Within r2SCAN, Cs$_{7}$Ag$_{4}$ (C2/m, No. 12) is found to have a calculated density of 2.49 g/cc, a formation energy with respect to competing phases of 25 meV per atom, a cohesive energy per atom of 1.45 eV per atom and a total DOS at the Fermi energy of 0.71 per eV per atom.